Calculated properties

* 3C-silicon carbide (F-43m, cubic), Rh_Si, 3C polytype, charge -1, spin 1, about Cs symmetry, nucleus: C with 3 Si at 1.84 to 1.87 Å and 1 Rh at 2.02 Å, 2.02 Å from the atom with the most spin, mean of 2 alike: PBEsol on HSE06 geometries (remark: the ground state is unsure) isotropic ¹³C hyperfine coupling constant 0.15 MHz, ¹³C anisotropic hyperfine parameter b (A∥ = a + 2b) 3.36 MHz, net spin within the atom's Voronoi cell 0.085 electrons
* diamond (carbon), Li_C, charge -2, spin 1/2, about C3v symmetry, nucleus: C with 4 C at 1.53 to 1.55 Å, 5.19 Å from the atom with the most spin, mean of 3 alike: DD-PBE0 on HSE06 geometries isotropic ¹³C hyperfine coupling constant 7.35 MHz, ¹³C anisotropic hyperfine parameter b (A∥ = a + 2b) 1.13 MHz, net spin within the atom's Voronoi cell 0.008 electrons